DFT results

We ran r2SCAN+rVV10 with HSE06 band edges on Mg at the Pr position (Mg_{Pr}) in triclinic Rb₃Pr₃P₄S₁₆ (P-1, No. 2) (site 2i at 0.25 0.47 1.0) (remark: further charges may be stable) and found that its PL band width W(300 K) for electron capture by the 0 state is 0.49 eV.
We ran r2SCAN with HSE06 band edges on a missing O atom (V_{O}) in trigonal Ca₃Al₃NbSi₂O₁₄ (P321, No. 150) (site 2d at 1/3 2/3 0.78, in the growth that favours it most) (remark: further charges may be stable) and found that its formation energy for EF in the middle of the band gap is -0.28 eV.
We ran r2SCAN with HSE06 band edges on an O self-interstitial (Oᵢ) in sanmartinite (zinc tungstate) (remark: further charges may be stable) and found that its free-to-bound emission linewidth at 300 K (hole capture in charge state -2) is 0.66 eV.
We ran r2SCAN meta-GGA on the (010) surface of HoCrB4 (Pbam) (ending in 2 B over Ho) and found that its directionally averaged tensile surface stress is 0.2 N/m.
We ran r2SCAN with HSE06 band edges on Sb on Sn's site in SrSnSi3O9 (P-6c2) and found that its E_ZPL (hole capture, initial charge -1) is 4.06 eV, its E_rel (h⁺ capture at q = -1) is 1.46 eV, its average vibrational quantum for hole capture by a center of charge -1 is 71 meV, its lower bound on the Huang–Rhys factor S for hole capture in charge state -1 is 20.7, its classical barrier height Eb for nonradiative h⁺ capture at q = -1 is 1.15 eV and its PL band maximum ħω_max for radiative capture of a VBM hole in charge state -1 is 2.60 eV.
We ran r2SCAN+rVV10 on a random mixed crystal of Ge₀.₇₅Fe₀.₂₅Se₂ (I-42d, No. 122) and found that its formation energy per atom is -0.23 eV/atom.
We ran HSE06 hybrid DFT on a C–vacancy defect pair (C_{Si}–V_{Si}) in beta-silicon nitride (P6₃/m, No. 176) (remark: the host may rearrange around C_Si–v_Si(-2); C_Si–v_Si(-4) may not be converged; C_Si–v_Si can rearrange into a lower defect) and found that its charge-state transition level (-2/-4) referenced to the VBM is 3.45 eV and its charge-state transition level (-2/-4) under the CBM is 2.33 eV.
We ran r2SCAN+rVV10 on the (10-11) surface of hexagonal barium silver gold phosphide (Ba₂AgAuP₂) (P-6m2, No. 187) (Ag termination above P and, on the other side, Ba termination above Au) and found that its mean E_surf is 0.98 J/m^2 and its directionally averaged mean tensile surface stress f is 0.4 N/m.
We ran r2SCAN with HSE06 band edges on Nd at the Y position (Nd_{Y}) in monoclinic Y₂OS₂ (P2₁/c, No. 14) (site 4e at 0.36 0.55 0.25, in the growth that favours it most) and found that its formation energy for EF in the middle of the band gap is 0.29 eV.
We ran HSE06 hybrid DFT on a Sc–Ti defect pair (Sc_{Hf}–Ti_{Hf}) in m-hafnia (remark: the host may rearrange around Sc_Hf(+1)) and found that its Eb (Fermi level at the host's own trapped hole's level, isolated defects minus complex) is 0.03 eV.
We ran HSE06 hybrid DFT on the (110) surface of SrBi2Nb2O9 (Cmc21) (ending in O over Bi, O and NbO, from the bulk band edges) and found that its E_vac − E_CBM is 3.72 eV.
We ran r2SCAN with HSE06 band edges on C at the O position (C_{O}) in hexagonal yttria (P-3m1, No. 164) (site 1a at 0 0 0) (remark: further charges may be stable) and found that its charge-state transition level (0/-1) referenced to the VBM is 2.73 eV, its charge-state transition level (0/-1) under the CBM is 3.01 eV, its charge-state transition level (-1/-2) referenced to the VBM is 3.55 eV and its charge-state transition level (-1/-2) under the CBM is 2.19 eV.
We ran RPA+ on HSE06's orbitals on migration of the Sb_{Si}–V_{Si} pair in 3C-silicon carbide (q=0, unpaired electrons: 1) (remark: The program warned of lost_moment; this method missed its lab check) and found that its activation energy for 3D migration is 5.12 eV.
When antisite Al on the Si sublattice (Al_{Si}) in monoclinic CaAl₂SiO₆ (Cc, No. 9) is calculated with r2SCAN with HSE06 band edges (remark: further charges may be stable), the PL band width W(300 K) for electron capture by the 0 state is 0.76 eV.
When the (110) surface of La3AlC (Pm-3m) (ending in half a plane of La over LaAlC) is calculated with r2SCAN meta-GGA, the work function is 2.06 eV.
We ran HSE06 hybrid DFT on a N–Y defect pair (N_{O}–Y_{Hf}) in hafnon (hafnium silicate) (remark: N_O–Y_Hf(+4) may not be converged; the host may rearrange around N_O–Y_Hf(+4)) and found that its metastable charge-state transition level (+4/+3) referenced to the VBM is 1.38 eV and its metastable charge-state transition level (+4/+3) under the CBM is 5.86 eV.